Q: What does r2SCAN+rVV10 give for NaPtBr5 [C2/c]?
A: The mean Bader charge on sodium atoms is 0.89 e, the mean Bader charge on platinum atoms is 0.64 e and the mean Bader charge on bromine atoms is -0.31 e.

Q: What does r²SCAN give for FePd2Te2 [Ibam]?
A: The mean Bader charge on iron atoms is 0.47 e, the mean Bader charge on palladium atoms is -0.19 e and the mean Bader charge on tellurium atoms is -0.05 e.

Task: estimate the r²SCAN result for Sc6Ga3Al [P21/m].
Answer: mean Bader charge on scandium atoms 1.24 e, mean Bader charge on gallium atoms -1.82 e and mean Bader charge on aluminum atoms -1.99 e

Task: estimate the r²SCAN result for La3Ni2Ru4 [P-1].
Answer: mean Bader charge on lanthanum atoms 1.24 e, mean Bader charge on nickel atoms -0.47 e and mean Bader charge on ruthenium atoms -0.70 e